r²SCAN+rVV10 gives the reaction Si-H* + MoCl5 → Si-MoCl4* + HCl (ligand exchange on a hydrogen-ended surface) on Si(100) (2×1) surface with two H per dimer, one on each dimer atom (1.18 nm² cell) (remark: not checked against measurements) an activation barrier from the adsorbed state of 0.74 eV, an apparent barrier referenced to separated reactants of 0.02 eV, a reverse activation energy from the adsorbed products of 0.48 eV and an overall energy barrier including desorption (largest rise from any state to a later one) of 0.74 eV. ωB97M-V//r²SCAN+rVV10 gives the ligand transfer F* + AlCl(CH3)2 → CH3* + AlFCl(CH3), which hands CH3 to the added Al atom (originally bonded to 5 F) on α-AlF3(01-12) carrying one AlF3 adspecies (1.92 nm² cell) (remark: r2SCAN+rVV10 missed its lab check on barriers; a higher saddle may lie on the way; the barrier may be largely the molecule's release from another site) an intrinsic activation energy (relative to the adsorbed reactant) of 1.92 eV, an energy of the TS referenced to the separated reactants of -0.29 eV, a reverse activation energy from the adsorbed products of 0.19 eV and an overall barrier including desorption (largest rise from any state to a later one) of 2.03 eV. RPBE//r²SCAN+rVV10 predicts that the etch step (*O)2SiF(OH) + HCl(g) → (*O)SiClF(OH) + *OH (HCl breaking the Si-O back bond) on SiO2(0001) (α-quartz) with a surface hydroxyl density of 9.7 nm⁻² in the form of geminal silanols (1.44 nm² cell) (remark: r2SCAN+rVV10 missed its lab check on barriers; a higher saddle may lie on the way; the saddle covers only part of the step) has an intrinsic activation energy (relative to the adsorbed reactant) of 1.92 eV, an energy of the TS referenced to the separated reactants of 1.95 eV, an energy barrier for the back reaction of 0.75 eV and an overall barrier height, max(E_j − E_i) for state j after state i of 1.95 eV. r²SCAN+rVV10 predicts that the reaction SiH3CH3(g) → SiH2CH3* + H* (dissociative adsorption) at the two atoms of one dimer (bare Si and bare Si) on clean 2×1-reconstructed Si(001) surface with one As atom at the nearest like surface site to which the reaction site is not bonded (2.36 nm² cell) (remark: this method missed its lab check on barriers) has an activation barrier from the adsorbed state of 0.25 eV, an apparent barrier referenced to separated reactants of -0.28 eV and an activation energy for the back reaction of 2.10 eV. r²SCAN+rVV10 predicts that the reaction Ge-H* + SnCl4 → Ge-Cl* + SnHCl3 on H/Ge(100)-(2×1) at one H per dimer atom (1.28 nm² cell) (remark: this method missed its lab check on barriers) has an E_a from the adsorbed state of 0.88 eV and a transition-state energy referenced to the reactants at infinite separation of 0.43 eV. r²SCAN+rVV10 gives the reaction Mo(C6H6)2 → Mo(C6H6)* + C6H6 on a-HfO2 slab with 6.7 surface OH per nm² (1.19 nm² cell) (remark: this method missed its lab check on barriers; a lower path may exist; one patch of a glass that a learned potential made; the saddle covers only part of the step; the saddle may be that of another motion) an E_a from the adsorbed state of 1.67 eV. r²SCAN+rVV10 predicts that the reaction N-GaMe2* + NH3 → N-GaMe(NH2)* + CH4 (co-reactant's ligand exchange; following N-H* + GaMe3 → N-GaMe2* + CH4; the grafted Ga is bonded to one N and one NH2 of the surface) on β-Si3N4(0001) with 6.0 NH2 and 6.0 NH per nm² (1.50 nm² cell) (remark: this method missed its lab check on barriers) has an activation barrier from the adsorbed state of 1.62 eV, an apparent barrier referenced to separated reactants of 1.16 eV and a reverse barrier from an intermediate of 1.97 eV. RPBE//r²SCAN+rVV10 gives the reaction Si2H5* → SiH(SiH3)* + H* (decomposition of an adsorbed fragment; the group's H moves to a surface Si atom that is three or more bonds from its site, and its Si atom bonds to a surface Si atom that is bonded to its site) at the two atoms of one dimer (Si-Si2H5 and Si-H) on Si0.5Ge0.5(001)-(2×1) at the Si in-plane lattice parameter (ε = −2.0%), otherwise clean (2.36 nm² cell) (remark: r2SCAN+rVV10 missed its lab check on barriers; a lower path may exist; a spin crossing wasn't calculated; a structure isn't fully relaxed; one random arrangement of the alloy) a reaction barrier of 1.14 eV, an activation energy for the back reaction of 0.47 eV and an overall kinetic barrier (largest cumulative energy climb between any state and a later one) of 1.21 eV.